Formula & Symmetry & Case & Method & Remark & Result & lab value \\
\hline
ordered Sn$_{0.625}$Ge$_{0.375}$O & Cm & - & LDA+U & - & computed min. direct gap 1.416 eV & - \\
Hg6Si2O7 & - & sheet, +2.4% uniaxial strain along a shortest lattice vector, other dimensions held & PBE & - & average nearest-neighbor distance 1.839 Å; thickness excluding van der Waals radii 4.382 Å; min. Hg–1NN distance 2.105 Å; longest center-to-vertex distance in the Hg coordination polyhedron 2.154 Å & - \\
Ni$_{3}$CoSi$_{4}$ & Pm & +4.5% shear strain between [100] and [010] & PBE & - & average nearest-neighbor distance 2.275 Å; min. Co–1NN distance 2.264 Å; longest center-to-vertex distance in the Co coordination polyhedron 2.405 Å & - \\
MoW$_{2}$Ta$_{2}$ & Fmm2 & -0.8% uniaxial strain along [001] & PBE & - & N(E) within ~0.2 eV of E$_{F}$ 0.549 states/eV per atom & - \\
Sn$_{2}$ZrS$_{4}$Se$_{2}$ & P3m1 & - & PET-OMat-S+D3(BJ) (machine-learned potential) & without LO-TO splitting & maximum zone-center phonon frequency (no LO-TO splitting) 346 cm^-1 & - \\
HfCsBr$_{3}$ & P6$_{3}$/mmc & - & HSEsol & - & computed energy band gap 0.00 eV & - \\
Ca2GdPt3As3 & I41md & - & PBE+U & - & a 4.205 Å; unit-cell parameter c 44.44 Å & - \\
Cs3TaNb2O9 & Cmmm & - & SevenNet-0 (machine-learned potential) & - & volume 14.4 Å^3/atom & - \\
CuCo & P$\bar{6}$m2 & - & PBEsol & - & volume 10.9 Å^3/atom & - \\
L11 PtCo & R$\bar{3}$m & - & SCAN & - & N(E) within ~0.2 eV of E$_{F}$ 0.818 states/eV per atom; average v$_{F}$ 4.678 10⁵ m/s; electron spin polarization in an energy window around E$_{F}$ -61.24 %; largest on-site spin moment 2.027 Bohr magnetons & PtCo (CuAuI type, P4/mmm): ordered moment = 1.6 μB (for Co, atomically ordered) \\
ordered GeZr$_{0.5}$Ti$_{0.5}$O$_{3}$ & P4/mmm & - & PBEsol & - & average electron effective mass 0.25 m_0 & - \\
ordered Cd$_{0.25}$Hg$_{0.5}$Zn$_{0.25}$S & Cm & +3% shear strain between [010] and [100] & PET-MAD-S 1.6 (machine-learned potential) & - & energy difference ΔE with respect to the unstrained lattice 0.913 meV atom⁻¹; shear stress 0.400 GPa & - \\